First-principles data

According to HSE06, a Ge atom (bonded to 3 O at 1.88 to 1.92 Å; 1.6 Å from the defect's centre; 5.1 Å into the amorphous GeO2 from the interface) at an O vacancy (charge 0; 4.9 Å into the amorphous GeO2 from the interface) in a stack of GeO2 on Ge(001) (remark: one small model of the interface; atoms move off their sites) has a q_IAO(Ge) in the ground state of 0.82 e.